{"compound": "HfS2Se2W", "system": "isolated sheet, lattice fixed to that of HfZrS2Se2", "method": "HSEsol", "computed energy gap [eV]": 0.00}